Calculated properties

rock salt TiC, -1.6% biaxial strain in the (001) plane
functional: r2SCAN meta-GGA
phonon-limited resistivity at 300 K: 10.8 μΩ cm
experimental value: unstrained TiC (NaCl type, Fm-3m): resistivity 60 μΩ cm

TiSiC2 [P3m1, #156], +2.25% uniaxial strain along [11-20]
functional: r2SCAN meta-GGA
remark: doubtful: the k-points may have missed a band edge, or a crossing of bands
hole mass (harmonic mean over directions): 0.410 m_e